DFT results

Q: What does AFQMC give for C3H12BN in R3m?
A: The cohesive energy (E_coh) is 3.819 eV per atom.